Calculated properties

Task: estimate the r2SCAN result for Sn₃S₂Se₄ (R3).
Answer: mean electron mass 0.31 electron masses